Calculated properties

Q: What does transition-state theory on r²SCAN+rVV10 (no better than guessing on published processes) give for the initial uptake of HfCl4 after the inhibitor thiophene (100 Pa; a layer with a one-molecule gap in each cell wherever it stays) on pristine W(110) compared with an amorphous Si3N4 surface carrying 4.3 NH2 and 4.3 NH groups per nm² (precursor pressure at the surface 10 Pa) (remark: this method missed its lab check on sticking probabilities; first steps on ideal surfaces, not a film's selectivity; one patch of a glass that a learned potential made; the slab has a lower form; this approach missed its lab check on selectivity; uptake on Si3N4 may be too high; uptake on W(110) may be too high)?
A: The log10 of the uptake selectivity for W(110) over Si3N4 (ratio of rates) at 150 °C is 0.0, the log10 of the uptake selectivity for W(110) over Si3N4 (ratio of rates) at 250 °C is 0.0 and the log10 of the uptake selectivity for W(110) over Si3N4 (ratio of rates) at 350 °C is 0.0.